Simulation summary

Within r²SCAN, Ba4RhAu [P21/c] is found to have an average Bader volume per Ba atom of 42.2 Å3, an average Bader volume per Rh atom of 48.1 Å3 and an average Bader volume per Au atom of 52.0 Å3.
KNiAsCl6 [P312] was studied in r2SCAN+U+rVV10, where its VB effective density of states at 300 K equals 8.1e+20 cm^-3, its separation of the two highest valence bands in the VBM spin channel equals 0.59 eV and its absolute energy difference between the majority- and minority-spin VBMs equals 0.07 eV.